According to Meep, on r2SCAN with the gap of HSE06, KCrSnS4 (space group Pm) has a wire-grid PER at 365 nm of 10.7 dB and a WGP transmission T (λ = 365 nm) of 80 %.